Simulation summary

According to r2SCAN meta-GGA, Zr6MnSn2 (P-62m) has an a-axis length of 8.016 angstrom and a lattice constant c of 3.473 angstrom.

At the DFT (PBEsol) level, a Zr-for-Yb substitution in tetragonal Cr2YbSi2 (I4/mmm) (site fraction 1/5) shows an a-axis length of 3.712 angstrom, a lattice constant c of 10.75 angstrom, an average of the 8 shortest interatomic distances from the doping site of 2.849 angstrom and a per-atom volume change ΔV/V0 of -0.901 %.

At the r2SCAN meta-GGA level, monoclinic ScNa2SbTe4 (P2/m) shows an a-axis length of 7.549 angstrom, a unit cell dimension b of 4.317 angstrom and a lattice constant c of 7.877 angstrom.

At the rVV10 level, a Ta-for-Hf substitution in triclinic HfSnSe3 (P-1) (site fraction 1/6) shows an a-axis length of 3.867 angstrom, a unit cell dimension b of 7.494 angstrom, a lattice constant c of 9.492 angstrom, an average of the 6 shortest interatomic distances from the doping site of 2.659 angstrom and a per-atom volume change ΔV/V0 of -1.189 %.

At the r2SCAN meta-GGA level, Au substituting for Cu in ZrCo4Cu (F-43m) (1 in 4) shows an a-axis length of 6.767 angstrom, an average of the 16 shortest interatomic distances from the doping site of 2.861 angstrom and a per-atom volume change ΔV/V0 of 1.411 %.

According to DFT (PBEsol), a Co-for-Pt substitution (site 3 of 4) in tetragonal BiPt9Sc2 (P4/mmm) (site fraction 1/18) has an a-axis length of 3.977 angstrom, a lattice constant c of 12.07 angstrom, an average of the 12 shortest interatomic distances from the doping site of 2.762 angstrom and a per-atom volume change ΔV/V0 of -0.835 %.

At the r²SCAN+D3(BJ) level, a Cl-for-S substitution (site 3 of 3) in orthorhombic ordered WS1.5Se0.5 (Imm2) (site fraction 1/12) shows an a-axis length of 3.189 angstrom, a unit cell dimension b of 25.36 angstrom, a lattice constant c of 5.527 angstrom, an average of the 3 shortest interatomic distances from the doping site of 2.511 angstrom and a per-atom volume change ΔV/V0 of 0.016 %.

According to DFT (PBEsol), an Ir-for-Co substitution in tetragonal Pt3Co (I4/mmm) (site fraction 1/8) has an a-axis length of 3.832 angstrom, a lattice constant c of 7.723 angstrom, an average of the 12 shortest interatomic distances from the doping site of 2.739 angstrom and a per-atom volume change ΔV/V0 of 0.751 %.

At the DFT (PBEsol) level, an Al-for-Ni substitution in hexagonal NiBaO3 (P6_3mc) (site fraction 1/6) shows an a-axis length of 5.588 angstrom, a lattice constant c of 4.785 angstrom, an average of the 6 shortest interatomic distances from the doping site of 1.910 angstrom and a per-atom volume change ΔV/V0 of -0.092 %.

According to r2SCAN meta-GGA, a Zr-for-Ti substitution in trigonal TiSi2C3 (P3m1) (site fraction 1/9) has an a-axis length of 3.154 angstrom, a lattice constant c of 7.902 angstrom, an average of the 4 shortest interatomic distances from the doping site of 2.126 angstrom and a per-atom volume change ΔV/V0 of 0.989 %.

According to DFT (PBEsol), a P-for-O substitution (site 2 of 4) in hexagonal Al2SrO4 (P6_3) (site fraction 1/24) has an a-axis length of 8.982 angstrom, a lattice constant c of 8.398 angstrom, an average of the 2 shortest interatomic distances from the doping site of 2.305 angstrom and a per-atom volume change ΔV/V0 of 1.955 %.

According to r2SCAN meta-GGA, Cr substituting for V in VWTaC3 (P3m1) (1 in 4) (remark: doubtful: the cells may be in different spin or electronic states, so their differences needn't come from the stated change) has an a-axis length of 3.082 angstrom, a lattice constant c of 7.467 angstrom, an average of the 6 shortest interatomic distances from the doping site of 2.133 angstrom and a per-atom volume change ΔV/V0 of 0.642 %.